DFT results

r²SCAN predicts that BaPtIrO6 in P312 has a rms displacement at 298 K (O, c) of 0.115 Å and a rms displacement at 298 K (O, perpendicular to c) of 0.094 Å.